DFT results

formula & symmetry & method & electron effective mass m* [m₀] \\
\hline
rhombohedral Na2SiSeO6 & No. 146 & M11-L & 0.60 \\